Computed values

Q: What does PBEsol give for wurtzite GaN co-doped with Zn (12.5% of cation sites) and Sn (12.5% of cation sites) (stress-free, Ga36Zn6Sn6N48 SQS supercell, one configuration, monodomain) (remark: not checked against measurements; the gap is narrow, which makes responses unsure)?
A: The elastic stiffness coefficient c11 (Voigt notation) is 309 GPa, the elastic stiffness coefficient c12 (Voigt notation) is 123 GPa, the elastic stiffness coefficient c13 (Voigt notation) is 92 GPa, the elastic stiffness coefficient c33 (Voigt notation) is 333 GPa and the elastic stiffness coefficient c44 (Voigt notation) is 79 GPa.

Q: What does r2SCAN give for w-ZnO:Mg with Mg at 16.7% of cation sites (stress-free, Zn40Mg8O48 SQS supercell, one configuration, monodomain) (remark: not checked against measurements)?
A: The elastic stiffness coefficient c11 (Voigt notation) is 208 GPa, the elastic stiffness coefficient c12 (Voigt notation) is 124 GPa, the elastic stiffness coefficient c13 (Voigt notation) is 109 GPa, the elastic stiffness coefficient c33 (Voigt notation) is 210 GPa and the elastic stiffness coefficient c44 (Voigt notation) is 41 GPa.

Q: What does r2SCAN give for wurtzite AlN with In on 16.7% of the cation sites ((0001) film at -2% biaxial strain, one quasi-random Al40In8N48 cell, single domain) (remark: not checked against measurements)?
A: The elastic stiffness coefficient c11 (Voigt notation) is 397 GPa, the elastic stiffness coefficient c12 (Voigt notation) is 160 GPa, the elastic stiffness coefficient c13 (Voigt notation) is 109 GPa, the elastic stiffness coefficient c33 (Voigt notation) is 409 GPa and the elastic stiffness coefficient c44 (Voigt notation) is 98 GPa.

Task: estimate the r2SCAN result for wurtzite GaN with In on 33.3% of the cation sites ((0001) film at -2% biaxial strain, one quasi-random Ga32In16N48 cell, single domain) (remark: not checked against measurements).
Answer: elastic stiffness coefficient c11 (Voigt notation) 327 GPa, elastic stiffness coefficient c12 (Voigt notation) 148 GPa, elastic stiffness coefficient c13 (Voigt notation) 105 GPa, elastic stiffness coefficient c33 (Voigt notation) 363 GPa and elastic stiffness coefficient c44 (Voigt notation) 73 GPa

Q: What does LDA give for w-GaN:B with B at 16.7% of cation sites ((0001) film, εxx = εyy = 0%, single SQS cell (Ga40B8N48), single ferroelectric domain) (remark: not checked against measurements)?
A: The elastic stiffness coefficient c11 (Voigt notation) is 409 GPa, the elastic stiffness coefficient c12 (Voigt notation) is 147 GPa, the elastic stiffness coefficient c13 (Voigt notation) is 119 GPa, the elastic stiffness coefficient c33 (Voigt notation) is 305 GPa and the elastic stiffness coefficient c44 (Voigt notation) is 111 GPa.

Task: estimate the LDA result for polar orthorhombic (Pca21) HfO2 with Si on 6.25% of the cation sites ((001) film at 0% biaxial strain, one quasi-random Hf30Si2O64 cell, single domain, axis 1 the long one and 3 along the polarization as counted from fluorite) (remark: not checked against measurements).
Answer: elastic stiffness coefficient c11 (Voigt notation) 352 GPa, elastic stiffness coefficient c22 (Voigt notation) 398 GPa, elastic stiffness coefficient c33 (Voigt notation) 400 GPa, elastic stiffness coefficient c23 (Voigt notation) 146 GPa, elastic stiffness coefficient c13 (Voigt notation) 114 GPa and elastic stiffness coefficient c12 (Voigt notation) 144 GPa

Q: What does PBEsol give for o-ZrO2 (Pca2₁, polar) with 3.12% of O sites vacant and uncompensated (-2% biaxially strained single-domain (111) film, Zr32O62 cell, axes 1 and 3 along the long axis and the fluorite-referenced polarization, respectively) (remark: not checked against measurements)?
A: The elastic stiffness coefficient c11 (Voigt notation) is 401 GPa, the elastic stiffness coefficient c22 (Voigt notation) is 368 GPa, the elastic stiffness coefficient c33 (Voigt notation) is 309 GPa, the elastic stiffness coefficient c23 (Voigt notation) is 121 GPa, the elastic stiffness coefficient c13 (Voigt notation) is 128 GPa and the elastic stiffness coefficient c12 (Voigt notation) is 177 GPa.

Q: What does r2SCAN give for wurtzite AlN with Be on 25% of the cation sites and Ti on 25% of the cation sites (stress-free, one quasi-random Al24Be12Ti12N48 cell, single domain) (remark: not checked against measurements; linear only in small strains)?
A: The elastic stiffness coefficient c11 (Voigt notation) is 316 GPa, the elastic stiffness coefficient c12 (Voigt notation) is 137 GPa, the elastic stiffness coefficient c13 (Voigt notation) is 116 GPa, the elastic stiffness coefficient c33 (Voigt notation) is 192 GPa and the elastic stiffness coefficient c44 (Voigt notation) is 113 GPa.

Q: What does r2SCAN give for the polar Pca2₁ phase of HfO2 with 12.5 cat.% Ti (Hf28Ti4O64 SQS (one configuration), (111) film, in-plane strain +2% biaxial, single domain, long axis labelled 1, polarization axis labelled 3 with its sense taken from the fluorite parent) (remark: not checked against measurements)?
A: The elastic stiffness coefficient c11 (Voigt notation) is 105 GPa, the elastic stiffness coefficient c22 (Voigt notation) is 345 GPa, the elastic stiffness coefficient c33 (Voigt notation) is 330 GPa, the elastic stiffness coefficient c23 (Voigt notation) is 82 GPa, the elastic stiffness coefficient c13 (Voigt notation) is -21 GPa and the elastic stiffness coefficient c12 (Voigt notation) is 28 GPa.

Q: What does HSE06 give for wurtzite Zn0.67Mg0.33O with indium substituted on 8.33% of cation sites and a compensating cation-vacancy concentration of 4.17% of cation sites (stress-free, Zn26Mg16In4O48 SQS supercell, one configuration, monodomain) (remark: not checked against measurements)?
A: The elastic stiffness coefficient c11 (Voigt notation) is 193 GPa, the elastic stiffness coefficient c12 (Voigt notation) is 112 GPa, the elastic stiffness coefficient c13 (Voigt notation) is 90 GPa, the elastic stiffness coefficient c33 (Voigt notation) is 108 GPa and the elastic stiffness coefficient c44 (Voigt notation) is 48 GPa.

Q: What does PBEsol give for wurtzite AlN co-doped with Zn (8.33% of cation sites) and Hf (8.33% of cation sites) ((0001) film, εxx = εyy = +1%, single SQS cell (Al40Zn4Hf4N48), single ferroelectric domain) (remark: not checked against measurements)?
A: The elastic stiffness coefficient c11 (Voigt notation) is 325 GPa, the elastic stiffness coefficient c12 (Voigt notation) is 128 GPa, the elastic stiffness coefficient c13 (Voigt notation) is 114 GPa, the elastic stiffness coefficient c33 (Voigt notation) is 271 GPa and the elastic stiffness coefficient c44 (Voigt notation) is 102 GPa.

Q: What does LDA give for wurtzite GaN co-doped with Zn (16.7% of cation sites) and Hf (16.7% of cation sites) (stress-free, Ga32Zn8Hf8N48 SQS supercell, one configuration, monodomain) (remark: not checked against measurements)?
A: The elastic stiffness coefficient c11 (Voigt notation) is 301 GPa, the elastic stiffness coefficient c12 (Voigt notation) is 141 GPa, the elastic stiffness coefficient c13 (Voigt notation) is 121 GPa, the elastic stiffness coefficient c33 (Voigt notation) is 274 GPa and the elastic stiffness coefficient c44 (Voigt notation) is 76 GPa.

Q: What does LDA give for cobalt-doped HfO2 in the polar Pca2_1 phase, Co on 3.12% of cation sites with compensating V_O on 1.56% of O sites (0 GPa, Hf31CoO63 quasirandom supercell, single configuration, single domain, 1-axis on the long axis, 3-axis on the polarization vector as defined from cubic fluorite) (remark: not checked against measurements; the gap is narrow, which makes responses unsure)?
A: The elastic stiffness coefficient c11 (Voigt notation) is 403 GPa, the elastic stiffness coefficient c22 (Voigt notation) is 397 GPa, the elastic stiffness coefficient c33 (Voigt notation) is 394 GPa, the elastic stiffness coefficient c23 (Voigt notation) is 134 GPa, the elastic stiffness coefficient c13 (Voigt notation) is 130 GPa and the elastic stiffness coefficient c12 (Voigt notation) is 160 GPa.

Q: What does LDA give for wurtzite AlN co-doped with Ga (12.5% of cation sites) and Y (12.5% of cation sites) (stress-free, Al36Ga6Y6N48 SQS supercell, one configuration, monodomain) (remark: not checked against measurements)?
A: The elastic stiffness coefficient c11 (Voigt notation) is 321 GPa, the elastic stiffness coefficient c12 (Voigt notation) is 141 GPa, the elastic stiffness coefficient c13 (Voigt notation) is 124 GPa, the elastic stiffness coefficient c33 (Voigt notation) is 296 GPa and the elastic stiffness coefficient c44 (Voigt notation) is 91 GPa.

Q: What does LDA give for wurtzite AlN co-doped with Li (2.08% of cation sites) and Si (4.17% of cation sites) (stress-free, Al45Si2LiN48 SQS supercell, one configuration, monodomain) (remark: not checked against measurements)?
A: The elastic stiffness coefficient c11 (Voigt notation) is 389 GPa, the elastic stiffness coefficient c12 (Voigt notation) is 141 GPa, the elastic stiffness coefficient c13 (Voigt notation) is 111 GPa, the elastic stiffness coefficient c33 (Voigt notation) is 361 GPa and the elastic stiffness coefficient c44 (Voigt notation) is 114 GPa.

Q: What does HSE06 give for wurtzite GaN co-doped with Li (8.33% of cation sites) and Nb (8.33% of cation sites) (stress-free, Ga40Li4Nb4N48 SQS supercell, one configuration, monodomain) (remark: not checked against measurements)?
A: The elastic stiffness coefficient c11 (Voigt notation) is 308 GPa, the elastic stiffness coefficient c12 (Voigt notation) is 125 GPa, the elastic stiffness coefficient c13 (Voigt notation) is 90 GPa, the elastic stiffness coefficient c33 (Voigt notation) is 286 GPa and the elastic stiffness coefficient c44 (Voigt notation) is 84 GPa.

Q: What does r2SCAN give for w-AlN:Y with Y at 8.33% of cation sites ((0001) film, εxx = εyy = -2%, single SQS cell (Al44Y4N48), single ferroelectric domain) (remark: not checked against measurements)?
A: The elastic stiffness coefficient c11 (Voigt notation) is 385 GPa, the elastic stiffness coefficient c12 (Voigt notation) is 163 GPa, the elastic stiffness coefficient c13 (Voigt notation) is 120 GPa, the elastic stiffness coefficient c33 (Voigt notation) is 373 GPa and the elastic stiffness coefficient c44 (Voigt notation) is 99 GPa.

Task: estimate the HSE06 result for wurtzite GaN co-doped with Zn (12.5% of cation sites) and Zr (12.5% of cation sites) (stress-free, Ga36Zn6Zr6N48 SQS supercell, one configuration, monodomain) (remark: not checked against measurements).
Answer: elastic stiffness coefficient c11 (Voigt notation) 312 GPa, elastic stiffness coefficient c12 (Voigt notation) 135 GPa, elastic stiffness coefficient c13 (Voigt notation) 111 GPa, elastic stiffness coefficient c33 (Voigt notation) 282 GPa and elastic stiffness coefficient c44 (Voigt notation) 84 GPa

Task: estimate the PBEsol result for wurtzite GaN co-doped with Zn (8.33% of cation sites) and Zr (8.33% of cation sites) ((0001) film, εxx = εyy = 0%, single SQS cell (Ga40Zn4Zr4N48), single ferroelectric domain) (remark: not checked against measurements).
Answer: elastic stiffness coefficient c11 (Voigt notation) 309 GPa, elastic stiffness coefficient c12 (Voigt notation) 131 GPa, elastic stiffness coefficient c13 (Voigt notation) 103 GPa, elastic stiffness coefficient c33 (Voigt notation) 316 GPa and elastic stiffness coefficient c44 (Voigt notation) 79 GPa

Task: estimate the LDA result for Hf0.5Zr0.5O2, polar orthorhombic phase (Pca21) (Hf16Zr16O64 SQS (one configuration), (001) film, in-plane strain -1% biaxial, single domain, long axis labelled 1, polarization axis labelled 3 with its sense taken from the fluorite parent) (remark: not checked against measurements).
Answer: elastic stiffness coefficient c11 (Voigt notation) 451 GPa, elastic stiffness coefficient c22 (Voigt notation) 412 GPa, elastic stiffness coefficient c33 (Voigt notation) 407 GPa, elastic stiffness coefficient c23 (Voigt notation) 147 GPa, elastic stiffness coefficient c13 (Voigt notation) 146 GPa and elastic stiffness coefficient c12 (Voigt notation) 195 GPa

Q: What does LDA give for Gd–Ge co-doped polar o-phase HfO2 (Pca2_1) with Gd on 12.5% and Ge on 6.25% of cation sites, compensated by vacancies on 3.12% of O sites (0 GPa, Hf26Gd4Ge2O62 quasirandom supercell, single configuration, single domain, 1-axis on the long axis, 3-axis on the polarization vector as defined from cubic fluorite) (remark: not checked against measurements)?
A: The elastic stiffness coefficient c11 (Voigt notation) is 341 GPa, the elastic stiffness coefficient c22 (Voigt notation) is 342 GPa, the elastic stiffness coefficient c33 (Voigt notation) is 352 GPa, the elastic stiffness coefficient c23 (Voigt notation) is 108 GPa, the elastic stiffness coefficient c13 (Voigt notation) is 116 GPa and the elastic stiffness coefficient c12 (Voigt notation) is 141 GPa.

Task: estimate the r2SCAN result for wurtzite GaN with Sb on 33.3% of the cation sites (stress-free, one quasi-random Ga32Sb16N48 cell, single domain) (remark: not checked against measurements).
Answer: elastic stiffness coefficient c11 (Voigt notation) 216 GPa, elastic stiffness coefficient c12 (Voigt notation) 90 GPa, elastic stiffness coefficient c13 (Voigt notation) 60 GPa, elastic stiffness coefficient c33 (Voigt notation) 173 GPa and elastic stiffness coefficient c44 (Voigt notation) 45 GPa

Task: estimate the LDA result for wurtzite GaN co-doped with Mg (8.33% of cation sites) and Ti (8.33% of cation sites) ((0001) film, εxx = εyy = -2%, single SQS cell (Ga40Mg4Ti4N48), single ferroelectric domain) (remark: not checked against measurements).
Answer: elastic stiffness coefficient c11 (Voigt notation) 360 GPa, elastic stiffness coefficient c12 (Voigt notation) 166 GPa, elastic stiffness coefficient c13 (Voigt notation) 118 GPa, elastic stiffness coefficient c33 (Voigt notation) 389 GPa and elastic stiffness coefficient c44 (Voigt notation) 80 GPa

Q: What does LDA give for w-ZnO:Mg with Mg at 33.3% of cation sites ((0001) film, εxx = εyy = +3%, single SQS cell (Zn32Mg16O48), single ferroelectric domain) (remark: not checked against measurements)?
A: The elastic stiffness coefficient c11 (Voigt notation) is 204 GPa, the elastic stiffness coefficient c12 (Voigt notation) is 115 GPa, the elastic stiffness coefficient c13 (Voigt notation) is 110 GPa, the elastic stiffness coefficient c33 (Voigt notation) is 125 GPa and the elastic stiffness coefficient c44 (Voigt notation) is 51 GPa.